Simulation summary

r2SCAN meta-GGA predicts that monoclinic La₃Pt₂Si₄ (C2/m, monoclinic) has an a of 11.47 Å, a b-axis lattice constant of 4.177 Å and a unit-cell edge length c of 8.464 Å.

rev-vdW-DF2 gives hexagonal HfTiSi(10-10) (P-62m, hexagonal) (d_slab = 18.0 Å) a workfunction of 3.94 eV.

optPBE-vdW predicts that tetragonal Ag₈Sb(100) (I4/mmm, tetragonal) (d_slab = 8.7 Å) has a calculated band gap Eg of 0.00 eV.

HSE06 hybrid DFT gives monoclinic Pb₆SSe₃Te₂ (C2/m, monoclinic) a calculated max. energy gap near EF of 0.921 eV and a calculated gap between the highest occupied and lowest unoccupied levels of 0.921 eV.